Relaxed structures from a DFT study of interstitial O near the interface of orthorhombic HfO2(100) on amorphous SiO2

They can include metastable forms and reference structures, such as a clean host or a free molecule. Learned potentials proposed many of the starting structures, and made any amorphous part.

A periodic cell (Hf50O175Si37, charge +2), relaxed in r2SCAN:
262
Lattice="11.2608 0 0 0.0512 11.2991 0 0 0 25.829" pbc="T T T"
O 9.646 7.975 0.009
O 11.157 10.23 0.038
O 6.69 1.088 0.141
O 2.866 6.006 0.148
O 4.924 7.647 0.234
O 9.255 1.917 0.312
O 0.335 6.767 0.339
O 7.23 8.847 0.272
O 4.843 4.16 0.417
O 2.454 10.928 0.365
Hf 2.375 1.843 0.972
Hf 9.057 4.112 0.959
Hf 1.079 4.962 0.989
Hf 3.566 9.329 1.13
Hf 11.248 8.587 1.195
Hf 6.796 10.698 1.244
Hf 5.862 2.795 1.346
Hf 4.615 5.885 1.304
Hf 10.41 0.616 1.431
Hf 8.185 7.384 1.407
O 8.743 10.703 1.748
O 4.205 1.6 1.792
O 10.855 3.686 1.847
O 6.551 6.184 1.875
O 1.858 8.428 1.879
O 7.652 3.322 2.422
O 2 3.387 2.441
O 5.312 10.054 2.402
O 0.936 1.087 2.454
O 3.171 5.566 2.637
O 8.848 5.587 2.579
O 9.88 7.906 2.554
O 6.448 1.021 2.718
O 4.149 7.873 2.66
O 10.987 10.191 2.674
O 0.701 6.112 2.95
O 5.269 4.014 3.023
O 7.47 8.616 3.01
O 3.011 10.664 3.009
O 9.753 1.613 3.121
Hf 4.592 0.519 3.609
Hf 0.239 2.838 3.621
Hf 7.023 5.096 3.644
Hf 2.406 7.297 3.619
Hf 9.224 9.664 3.707
Hf 7.904 1.809 4.013
Hf 3.403 4.061 4.007
Hf 10.247 6.284 4.016
Hf 5.628 8.555 3.973
Hf 1.25 10.836 3.978
O 3.465 1.96 4.46
O 10.278 4.218 4.519
O 5.787 6.495 4.485
O 1.228 8.745 4.497
O 8.037 11.049 4.527
O 0.492 1.282 5.025
O 5.026 10.317 5.03
O 7.248 3.556 5.052
O 2.721 5.802 5.103
O 9.506 8.08 5.052
O 1.649 3.535 5.211
O 8.414 5.808 5.21
O 3.899 8.05 5.246
O 10.655 10.341 5.246
O 6.121 1.296 5.298
O 4.629 4.241 5.721
O 0.15 6.511 5.729
O 6.888 8.787 5.71
O 2.442 11.038 5.717
O 9.101 2.016 5.759
Hf 2.281 1.795 6.264
Hf 9.048 4.07 6.28
Hf 4.54 6.32 6.264
Hf 0.043 8.602 6.253
Hf 6.802 10.859 6.272
Hf 10.301 0.628 6.597
Hf 5.815 2.87 6.649
Hf 1.332 5.11 6.64
Hf 8.063 7.395 6.59
Hf 3.627 9.639 6.61
O 6.378 6.196 7.123
O 1.89 8.521 7.13
O 4.092 1.728 7.197
O 10.873 3.946 7.157
O 8.617 10.778 7.155
O 0.815 1.128 7.592
O 9.839 7.929 7.638
O 7.593 3.42 7.707
O 3.119 5.637 7.671
O 5.386 10.2 7.687
O 8.735 5.658 7.835
O 4.265 7.925 7.835
O 10.974 10.165 7.801
O 6.472 1.152 7.938
O 1.963 3.371 7.904
O 0.735 6.233 8.342
O 9.714 1.723 8.418
O 5.226 3.952 8.415
O 7.476 8.511 8.356
O 3.048 10.768 8.362
Hf 2.472 7.394 8.836
Hf 4.702 0.632 8.948
Hf 0.161 2.878 8.92
Hf 6.919 5.189 8.892
Hf 9.157 9.698 8.855
Hf 1.193 10.819 9.117
Hf 10.15 6.412 9.18
Hf 7.875 1.902 9.317
Hf 3.399 4.015 9.311
Hf 5.66 8.674 9.29
O 5.711 6.592 9.737
O 1.182 8.737 9.655
O 10.274 4.345 9.816
O 3.486 1.953 9.945
O 8.135 11.175 9.909
O 0.562 1.239 10.114
O 2.709 5.803 10.227
O 9.522 8.14 10.241
O 5.018 10.414 10.338
O 10.624 10.355 10.33
O 7.264 3.691 10.39
O 8.349 5.948 10.406
O 3.8 8.159 10.43
O 6.121 1.448 10.59
O 1.578 3.528 10.589
O 4.62 4.277 11.028
O 11.286 6.572 11.012
O 6.904 8.892 11.015
O 2.221 10.873 11.021
O 9.101 2.179 11.118
Hf 4.429 6.367 11.386
Hf 0.062 8.671 11.404
Hf 2.152 1.582 11.476
Hf 9.015 4.239 11.459
Hf 9.996 0.439 11.672
Hf 6.733 10.947 11.651
Hf 1.227 5.244 11.821
Hf 8.157 7.501 11.874
Hf 5.904 3.062 12.09
Hf 3.481 9.6 12.075
O 1.867 8.348 12.216
O 6.279 6.219 12.364
O 10.819 3.969 12.497
O 0.297 1.47 12.635
O 8.466 11.041 12.551
O 3.013 5.817 12.796
O 3.493 0.948 12.875
O 4.553 7.892 12.905
O 9.822 8.163 12.86
O 10.973 10.263 12.903
O 8.791 5.767 12.955
O 6.109 1.28 13.095
O 5.214 10.364 13.099
O 1.91 3.277 13.22
O 7.537 3.727 13.206
Si 0.295 2.874 13.42
O 4.538 3.396 13.565
Si 5.915 7.333 13.559
O 7.247 8.171 13.615
O 0.805 5.876 13.733
Si 4.811 0.533 13.756
O 2.628 9.823 13.949
Si 10.305 9.242 14
Si 7.986 5.013 14.154
Si 2.29 6.105 14.289
Si 3.161 3.49 14.368
O 0.332 8.642 14.757
O 11.036 2.714 14.886
O 5.57 6.374 14.876
O 2.622 7.446 15.093
Si 1.9 8.894 15.064
O 9.207 9.599 15.119
O 2.858 4.862 15.15
O 6.807 5.695 15.158
O 4.747 0.684 15.375
O 2.828 2.316 15.431
O 9.002 4.858 15.396
O 0.388 0.304 15.943
Si 11.033 1.768 16.201
Si 4.072 1.83 16.35
O 9.552 7.323 16.372
O 4.997 3.172 16.498
O 1.899 9.563 16.547
O 9.477 1.57 16.584
Si 9.252 8.908 16.609
Si 9.495 5.74 16.693
O 10.889 5.053 17.146
Si 0.652 10.454 17.09
O 7.454 3.1 17.235
O 0.564 2.598 17.335
O 10.533 9.61 17.343
O 7.844 9.124 17.417
Si 5.998 3.605 17.701
Si 8.642 2.196 17.819
O 3.647 1.392 17.852
O 8.579 5.551 17.988
O 6.049 5.17 18.134
Si 11.082 3.786 18.153
O 1.037 11.221 18.461
O 7.984 0.994 18.664
O 9.681 3.119 18.668
Si 7.329 5.799 18.948
Si 7.115 8.897 18.881
O 5.54 2.752 18.997
O 5.497 9.046 19.153
Si 4.238 1.855 19.314
O 7.351 7.364 19.285
O 0.717 4.231 19.393
O 1.259 6.863 19.662
O 10.051 0.008 19.883
Si 8.464 0.105 19.922
O 7.833 9.943 19.887
Si 0.379 10.915 19.909
O 4.694 0.538 20.107
O 0.526 9.333 20.087
O 3.086 8.7 20.346
O 3.289 2.67 20.37
O 7.489 5.037 20.362
Si 1.181 5.404 20.366
Si 1.554 8.199 20.538
Si 4.694 8.77 20.557
O 2.66 5.126 20.928
O 1.027 0.439 21.1
O 5.106 4.339 21.188
O 8.082 0.884 21.263
O 5.194 7.418 21.308
Si 3.589 3.913 21.402
Si 6.616 4.608 21.649
O 0.185 5.488 21.649
Si 4.706 0.174 21.686
O 5.055 9.898 21.672
O 1.121 7.899 22.081
O 7.264 3.259 22.235
O 3.297 0.456 22.385
Si 7.285 1.663 22.39
Si 1.715 0.652 22.526
O 5.793 1.054 22.494
O 6.525 5.766 22.792
Si 0.459 6.595 22.798
Si 5.481 7.006 22.846
O 3.381 3.685 23.008
O 1.409 2.119 23.155
O 4.095 6.673 23.615
O 1.248 10.875 23.642
O 10.363 6.763 23.659
O 6.165 8.205 23.728
O 8.103 1.405 23.773
O 1.606 6.163 23.844
Si 2.517 2.868 24.102
Si 2.824 6.917 24.603
O 3.357 1.795 24.977
Si 10.144 6.429 25.236
O 2.631 8.435 25.159
Si 5.857 8.67 25.223
Si 1.137 11.07 25.222
Si 7.893 1.93 25.252
O 1.861 3.579 25.479
O 10.638 4.783 25.516
O 7.395 3.429 25.621
O 5.179 10.096 25.616
O 0.584 1.24 25.753
O 8.601 5.886 25.802

A periodic cell (Hf50O175Si37, charge +2), relaxed in r2SCAN:
262
Lattice="11.2608 0 0 0.0512 11.2991 0 0 0 25.829" pbc="T T T"
O 11.163 10.235 0.03
O 6.711 1.093 0.13
O 2.865 6.015 0.131
O 4.927 7.661 0.213
O 9.274 1.93 0.322
O 0.344 6.766 0.316
O 7.239 8.846 0.261
O 4.846 4.151 0.425
O 2.461 10.929 0.353
Hf 2.4 1.845 0.952
Hf 9.077 4.12 0.956
Hf 1.086 4.965 0.966
Hf 3.572 9.326 1.1
Hf 11.265 8.583 1.172
Hf 6.816 10.7 1.225
Hf 5.881 2.796 1.345
Hf 4.623 5.896 1.27
Hf 10.431 0.616 1.422
Hf 8.201 7.384 1.392
O 8.763 10.701 1.738
O 4.229 1.589 1.769
O 10.876 3.693 1.844
O 6.558 6.18 1.863
O 1.872 8.423 1.871
O 0.96 1.087 2.438
O 7.679 3.32 2.42
O 2.027 3.389 2.439
O 5.337 10.048 2.378
O 9.906 7.902 2.538
O 3.218 5.562 2.635
O 8.866 5.59 2.57
O 4.168 7.876 2.642
O 6.475 1.015 2.709
O 11.011 10.188 2.66
O 0.733 6.11 2.937
O 5.301 3.978 3.04
O 7.497 8.611 3
O 3.035 10.66 2.989
O 9.782 1.613 3.115
Hf 4.615 0.509 3.584
Hf 0.271 2.837 3.605
Hf 7.041 5.093 3.631
Hf 2.431 7.292 3.596
Hf 9.251 9.659 3.689
Hf 5.652 8.549 3.949
Hf 7.932 1.81 4
Hf 3.433 4.052 3.996
Hf 10.275 6.283 3.998
Hf 1.278 10.83 3.952
O 3.492 1.951 4.44
O 10.311 4.221 4.509
O 5.804 6.487 4.474
O 1.265 8.741 4.486
O 8.075 11.05 4.515
O 0.525 1.275 5
O 7.282 3.556 5.048
O 9.545 8.075 5.036
O 5.06 10.31 4.998
O 2.75 5.799 5.099
O 1.685 3.528 5.218
O 8.44 5.81 5.189
O 3.934 8.044 5.238
O 10.689 10.332 5.23
O 6.157 1.296 5.292
O 9.137 2.016 5.748
O 4.659 4.239 5.729
O 0.181 6.503 5.722
O 6.928 8.783 5.687
O 2.472 11.031 5.699
Hf 2.315 1.779 6.243
Hf 0.096 8.595 6.234
Hf 6.837 10.849 6.249
Hf 9.086 4.072 6.258
Hf 4.559 6.316 6.252
Hf 10.346 0.621 6.562
Hf 5.849 2.862 6.634
Hf 1.369 5.109 6.634
Hf 8.107 7.4 6.562
Hf 3.653 9.628 6.586
O 10.915 3.941 7.146
O 6.406 6.206 7.101
O 1.928 8.504 7.126
O 8.652 10.778 7.149
O 4.126 1.728 7.167
O 0.849 1.126 7.559
O 9.881 7.934 7.615
O 5.41 10.186 7.627
O 7.621 3.423 7.691
O 3.159 5.626 7.681
O 8.774 5.661 7.794
O 4.278 7.931 7.848
O 11.023 10.167 7.781
O 6.516 1.137 7.927
O 1.998 3.373 7.935
O 0.789 6.233 8.341
O 9.765 1.722 8.395
O 7.514 8.504 8.351
O 3.085 10.765 8.352
O 5.251 3.929 8.453
Hf 6.936 5.216 8.849
Hf 9.217 9.701 8.836
Hf 4.729 0.62 8.906
Hf 0.193 2.862 8.907
Hf 2.513 7.386 8.86
Hf 10.191 6.411 9.136
Hf 1.235 10.779 9.108
Hf 7.94 1.893 9.269
Hf 3.412 4.007 9.319
Hf 5.688 8.651 9.268
O 5.664 6.536 9.697
O 1.239 8.732 9.653
O 10.321 4.34 9.782
O 3.527 1.937 9.939
O 8.27 11.202 9.938
O 0.647 1.213 10.063
O 9.575 8.146 10.207
O 5.148 10.419 10.218
O 7.31 3.699 10.346
O 2.746 5.791 10.265
O 8.388 5.96 10.341
O 10.691 10.342 10.318
O 3.887 8.142 10.534
O 6.203 1.429 10.569
O 1.628 3.521 10.671
O 11.261 6.548 10.994
O 6.963 8.921 10.988
O 9.128 2.215 11.095
O 4.638 4.206 11.123
O 2.317 10.833 11.112
Hf 9.066 4.287 11.428
Hf 0.132 8.648 11.418
Hf 2.17 1.562 11.462
Hf 4.439 6.365 11.457
Hf 9.938 0.41 11.624
Hf 6.704 10.918 11.64
Hf 8.238 7.535 11.79
Hf 6.096 3.049 11.919
Hf 1.217 5.276 11.855
O 6.38 6.317 12.136
O 1.828 8.207 12.278
Hf 3.361 9.459 12.258
O 10.808 4.002 12.486
O 0.286 1.492 12.554
O 8.416 11.092 12.568
O 2.977 5.785 12.882
O 8.822 5.827 12.92
O 9.859 8.199 12.851
O 10.956 10.319 12.888
O 3.465 1.229 12.97
O 5.126 10.478 13.033
O 6.059 1.407 13.124
O 7.627 3.77 13.134
O 4.636 7.716 13.155
Si 0.176 2.844 13.4
O 1.768 3.327 13.445
O 5.032 4.264 13.512
Si 6.115 7.179 13.548
O 7.288 8.242 13.538
O 0.726 5.945 13.736
Si 4.764 0.632 13.757
Si 10.304 9.3 13.992
O 4.341 3.294 14.093
Si 7.917 5.118 14.082
O 2.708 9.93 14.097
Si 2.19 6.207 14.316
O 6.557 5.957 14.581
Si 2.761 3.543 14.735
O 10.784 2.626 14.809
O 0.326 8.751 14.789
O 2.566 7.522 15.133
Si 1.894 9.003 15.128
O 9.173 9.635 15.097
O 2.64 4.993 15.341
O 4.68 0.747 15.388
O 8.777 4.955 15.422
O 2.653 2.296 15.708
O 0.279 0.3 15.927
Si 10.87 1.74 16.168
O 9.462 7.372 16.37
Si 4.018 1.792 16.461
O 9.342 1.516 16.615
O 4.871 3.188 16.6
Si 9.174 8.96 16.594
O 1.828 9.605 16.643
Si 9.386 5.795 16.688
O 10.783 5.076 17.074
Si 0.555 10.488 17.114
O 0.421 2.639 17.237
O 7.361 3.098 17.24
O 7.752 9.161 17.393
O 10.431 9.652 17.37
Si 8.546 2.197 17.843
Si 5.934 3.627 17.754
O 3.696 1.295 17.96
O 8.528 5.581 18.017
Si 10.979 3.82 18.096
O 5.998 5.201 18.135
O 0.855 0.026 18.454
O 9.598 3.144 18.647
O 7.907 1.017 18.724
Si 7.053 8.923 18.872
Si 7.274 5.825 18.969
O 5.519 2.788 19.064
O 5.441 9.081 19.168
O 0.638 4.271 19.318
O 7.284 7.39 19.277
Si 4.266 1.833 19.406
O 1.221 6.881 19.638
O 7.799 9.935 19.884
Si 0.323 10.954 19.918
O 9.989 0.021 19.962
Si 8.402 0.103 19.96
O 0.522 9.37 20.03
O 4.807 0.568 20.217
Si 1.124 5.413 20.324
O 3.27 2.638 20.415
O 7.435 5.046 20.37
O 3.054 8.696 20.365
Si 1.512 8.218 20.517
Si 4.659 8.772 20.579
O 2.6 5.099 20.872
O 1.003 0.459 21.099
O 5.046 4.385 21.182
O 7.984 0.846 21.304
O 5.185 7.414 21.3
Si 3.54 3.924 21.406
O 0.151 5.497 21.622
Si 6.56 4.607 21.655
O 5.014 9.873 21.723
Si 4.711 0.155 21.782
O 1.044 7.925 22.049
O 7.172 3.236 22.222
O 3.27 0.458 22.387
Si 7.24 1.65 22.444
Si 1.691 0.667 22.526
O 5.777 0.996 22.658
O 6.498 5.757 22.803
Si 0.429 6.604 22.775
Si 5.469 7.011 22.844
O 3.347 3.72 23.012
O 1.391 2.136 23.146
O 4.08 6.695 23.607
O 10.34 6.752 23.646
O 1.226 10.882 23.632
O 6.178 8.203 23.714
O 8.147 1.451 23.777
O 1.596 6.194 23.809
Si 2.504 2.873 24.1
Si 2.806 6.939 24.595
O 3.346 1.787 24.95
O 2.622 8.458 25.143
Si 10.145 6.429 25.229
Si 5.869 8.679 25.206
Si 1.143 11.073 25.214
Si 7.916 1.946 25.261
O 1.865 3.581 25.479
O 10.642 4.782 25.506
O 7.408 3.439 25.627
O 5.196 10.107 25.592
O 0.594 1.243 25.746
O 8.605 5.888 25.795
O 9.653 7.979 25.826

A periodic cell (Hf50O175Si37), relaxed in r2SCAN:
262
Lattice="11.2608 0 0 0.0512 11.2991 0 0 0 25.829" pbc="T T T"
O 9.643 7.984 0.01
O 11.161 10.229 0.029
O 6.704 1.086 0.139
O 2.872 6.018 0.164
O 4.937 7.643 0.215
O 9.269 1.921 0.314
O 0.341 6.771 0.325
O 7.237 8.846 0.265
O 4.845 4.138 0.429
O 2.447 10.919 0.389
Hf 2.404 1.845 0.948
Hf 9.076 4.126 0.961
Hf 1.089 4.964 0.959
Hf 3.548 9.297 1.083
Hf 11.253 8.585 1.186
Hf 6.807 10.694 1.248
Hf 4.618 5.878 1.287
Hf 10.427 0.618 1.435
Hf 5.876 2.795 1.362
Hf 8.196 7.386 1.405
O 8.758 10.704 1.743
O 4.225 1.591 1.78
O 10.87 3.69 1.844
O 6.557 6.179 1.871
O 1.857 8.419 1.886
O 0.954 1.092 2.447
O 7.676 3.321 2.426
O 2.022 3.395 2.436
O 5.324 10.05 2.393
O 8.865 5.591 2.572
O 4.157 7.878 2.642
O 9.897 7.904 2.553
O 6.469 1.014 2.717
O 3.223 5.565 2.663
O 11.001 10.194 2.669
O 0.728 6.106 2.945
O 5.296 3.981 3.044
O 7.484 8.623 2.998
O 3.025 10.667 3.021
O 9.771 1.616 3.118
Hf 4.601 0.51 3.599
Hf 0.269 2.841 3.611
Hf 7.037 5.097 3.643
Hf 2.424 7.297 3.609
Hf 9.245 9.662 3.708
Hf 7.921 1.811 4.014
Hf 3.424 4.054 4.016
Hf 10.273 6.281 4.012
Hf 5.637 8.556 3.961
Hf 1.268 10.837 3.973
O 3.482 1.954 4.455
O 10.3 4.218 4.513
O 5.798 6.492 4.476
O 1.25 8.743 4.494
O 8.064 11.052 4.522
O 0.51 1.284 5.012
O 9.532 8.076 5.043
O 5.046 10.316 5.017
O 7.269 3.559 5.057
O 2.737 5.804 5.114
O 1.675 3.533 5.218
O 8.433 5.808 5.191
O 3.925 8.049 5.243
O 10.677 10.337 5.242
O 6.145 1.296 5.296
O 4.65 4.242 5.728
O 0.172 6.502 5.729
O 6.915 8.787 5.684
O 2.455 11.035 5.718
O 9.121 2.018 5.753
Hf 2.301 1.788 6.268
Hf 9.072 4.074 6.276
Hf 4.551 6.321 6.267
Hf 0.086 8.598 6.251
Hf 6.82 10.856 6.267
Hf 10.323 0.628 6.59
Hf 8.09 7.401 6.575
Hf 3.64 9.636 6.612
Hf 5.837 2.865 6.653
Hf 1.364 5.108 6.653
O 10.902 3.946 7.149
O 6.396 6.199 7.103
O 1.919 8.507 7.13
O 8.64 10.773 7.149
O 4.115 1.725 7.184
O 0.834 1.123 7.571
O 9.871 7.929 7.616
O 7.613 3.426 7.712
O 3.156 5.626 7.687
O 5.404 10.19 7.652
O 8.759 5.66 7.797
O 11.004 10.165 7.791
O 6.511 1.14 7.926
O 1.982 3.369 7.927
O 4.266 7.932 7.851
O 0.782 6.233 8.343
O 7.502 8.503 8.329
O 9.74 1.731 8.399
O 5.241 3.922 8.428
O 3.075 10.769 8.364
Hf 9.194 9.7 8.847
Hf 4.736 0.635 8.947
Hf 0.175 2.863 8.921
Hf 6.92 5.208 8.879
Hf 2.517 7.376 8.882
Hf 10.181 6.408 9.144
Hf 1.226 10.776 9.119
Hf 7.894 1.923 9.323
Hf 3.418 4.006 9.346
Hf 5.679 8.653 9.29
O 1.234 8.723 9.646
O 5.665 6.55 9.693
O 10.302 4.347 9.787
O 8.272 11.223 9.941
O 3.498 1.928 9.969
O 0.628 1.21 10.072
O 9.582 8.145 10.2
O 2.726 5.795 10.264
O 8.379 5.972 10.333
O 10.676 10.335 10.317
O 5.09 10.41 10.251
O 7.252 3.716 10.412
O 6.167 1.423 10.559
O 1.593 3.515 10.647
O 3.889 8.123 10.562
O 6.997 8.963 10.908
O 4.626 4.254 11.048
O 11.264 6.553 10.996
O 9.127 2.225 11.081
O 2.252 10.804 11.105
Hf 9.02 4.3 11.437
Hf 0.144 8.652 11.416
Hf 2.139 1.545 11.487
Hf 4.465 6.322 11.493
Hf 9.911 0.411 11.609
Hf 6.692 10.943 11.632
Hf 1.201 5.254 11.841
Hf 8.233 7.573 11.788
Hf 5.985 3.155 12.126
O 6.423 6.367 12.133
O 1.823 8.218 12.296
Hf 3.362 9.462 12.253
O 10.77 3.997 12.491
O 0.224 1.478 12.557
O 8.404 11.11 12.574
O 2.962 5.779 12.84
O 8.853 5.861 12.908
O 9.881 8.2 12.852
O 10.959 10.327 12.889
O 3.389 1.029 12.98
O 5.161 10.411 13.039
O 6.019 1.364 13.105
O 7.679 3.801 13.172
O 4.643 7.683 13.194
O 1.746 3.265 13.339
Si 0.147 2.838 13.39
O 7.29 8.343 13.459
O 4.237 3.285 13.563
Si 6.162 7.234 13.554
Si 4.742 0.557 13.743
O 5.226 4.361 13.657
O 0.744 5.876 13.757
Si 10.322 9.301 13.985
Si 7.964 5.175 14.096
O 2.757 9.852 14.14
Si 2.222 6.134 14.308
Si 2.892 3.473 14.511
O 6.697 6.092 14.62
O 10.831 2.631 14.837
O 0.333 8.748 14.8
Si 1.91 8.936 15.142
O 9.195 9.637 15.1
O 2.756 4.885 15.228
O 2.538 7.437 15.176
O 4.708 0.701 15.376
O 8.859 4.958 15.417
O 2.708 2.286 15.571
O 0.345 0.3 15.953
Si 10.934 1.741 16.185
Si 4.035 1.803 16.378
O 9.504 7.379 16.397
O 4.932 3.17 16.492
O 9.406 1.499 16.643
Si 9.2 8.966 16.59
Si 9.433 5.797 16.688
O 1.84 9.546 16.662
O 10.828 5.086 17.107
Si 0.593 10.466 17.122
O 7.405 3.099 17.216
O 0.472 2.636 17.271
O 7.77 9.169 17.386
O 10.447 9.664 17.379
Si 5.954 3.623 17.669
Si 8.58 2.2 17.838
O 3.671 1.352 17.892
O 8.56 5.581 18.012
Si 11.016 3.82 18.114
O 6.023 5.198 18.067
O 0.95 11.283 18.478
O 7.907 1.039 18.725
O 9.625 3.147 18.653
Si 7.28 5.821 18.926
Si 7.052 8.923 18.851
O 5.508 2.813 18.993
O 7.277 7.386 19.245
O 5.437 9.075 19.151
Si 4.252 1.864 19.338
O 0.652 4.267 19.356
O 1.233 6.88 19.665
O 9.983 0.012 19.918
Si 8.398 0.108 19.948
O 7.782 9.943 19.871
Si 0.319 10.941 19.927
O 4.785 0.588 20.146
O 0.499 9.357 20.075
O 7.424 5.055 20.337
O 3.269 2.658 20.374
Si 1.138 5.413 20.357
O 3.051 8.719 20.365
Si 1.516 8.219 20.544
Si 4.66 8.787 20.571
O 2.614 5.103 20.904
O 0.953 0.463 21.121
O 5.058 4.361 21.173
O 8.003 0.839 21.307
O 5.168 7.434 21.309
Si 3.549 3.908 21.409
Si 6.568 4.617 21.633
Si 4.696 0.191 21.718
O 0.165 5.502 21.654
O 5.033 9.912 21.682
O 1.07 7.92 22.077
O 7.216 3.256 22.192
O 3.252 0.468 22.321
Si 7.242 1.668 22.425
Si 1.68 0.68 22.532
O 5.754 1.055 22.582
O 6.499 5.77 22.776
Si 0.447 6.605 22.814
Si 5.456 7.015 22.853
O 3.371 3.68 23.009
O 1.382 2.154 23.133
O 4.082 6.675 23.622
O 1.245 10.894 23.645
O 10.35 6.764 23.666
O 6.166 8.21 23.715
O 8.109 1.45 23.776
O 1.61 6.194 23.843
Si 2.509 2.856 24.113
Si 2.82 6.948 24.637
O 3.308 1.736 24.939
O 2.651 8.478 25.134
Si 5.866 8.676 25.217
Si 1.148 11.072 25.232
Si 7.904 1.941 25.271
Si 10.143 6.436 25.254
O 1.876 3.582 25.479
O 10.636 4.786 25.508
O 7.405 3.437 25.629
O 5.194 10.103 25.601
O 0.586 1.24 25.754
O 8.595 5.892 25.8
